{"compound": "RuAl", "space_group": "Pm-3m", "system": "I bound to the Ru vacancy", "method": "PBEsol on rescaled r²SCAN geometries", "remark": "not checked against measurements; the lowest interstitial has a host atom off its site, which may take a high barrier to reach; the small cell strains the interstitial, raising its energy", "log₁₀(N_vac/N_host) for a trapped I fraction of 0.5 at T = 100 °C": -83.9, "log₁₀(N_vac/N_host) for a trapped I fraction of 0.5 at T = 400 °C": -46.5, "log₁₀(N_vac/N_host) for a trapped I fraction of 0.5 at T = 800 °C": -29.2}
{"compound": "RuSi", "space_group": "Pm-3m", "system": "I bound to the Si vacancy", "method": "r2SCAN", "remark": "not checked against measurements; the small cell strains the interstitial, raising its energy", "log₁₀(N_vac/N_host) for a trapped I fraction of 0.5 at T = 100 °C": -82.8, "log₁₀(N_vac/N_host) for a trapped I fraction of 0.5 at T = 400 °C": -45.4, "log₁₀(N_vac/N_host) for a trapped I fraction of 0.5 at T = 800 °C": -28.0}
{"compound": "Ni", "space_group": "Fm-3m", "system": "bound vacancy–iodine pair, ferromagnetic state", "method": "RPBE", "remark": "not checked against measurements; the lowest interstitial has a host atom off its site, which may take a high barrier to reach; in the undisturbed crystal it would dissolve less, bind to vacancies more strongly and perhaps move faster; the small cell strains the interstitial, raising its energy", "log₁₀(N_vac/N_host) for a trapped I fraction of 0.5 at T = 100 °C": -71.8, "log₁₀(N_vac/N_host) for a trapped I fraction of 0.5 at T = 400 °C": -39.1, "log₁₀(N_vac/N_host) for a trapped I fraction of 0.5 at T = 800 °C": -24.0}
{"compound": "NiAl", "space_group": "Pm-3m", "system": "I bound to the Ni vacancy", "method": "RPBE on rescaled r²SCAN geometries", "remark": "not checked against measurements; the lowest interstitial has a host atom off its site, which may take a high barrier to reach; the small cell strains the interstitial, raising its energy", "log₁₀(N_vac/N_host) for a trapped I fraction of 0.5 at T = 100 °C": -49.9, "log₁₀(N_vac/N_host) for a trapped I fraction of 0.5 at T = 400 °C": -26.9, "log₁₀(N_vac/N_host) for a trapped I fraction of 0.5 at T = 800 °C": -16.2}